Ba2SrTi2O7 (I4/mmm); r2SCAN meta-GGA; energy of formation: -3.35 eV/atom
As12Ba5K2Mg4Mn8 (I4/mmm, #139); r2SCAN+rVV10; energy of formation: -0.97 eV/atom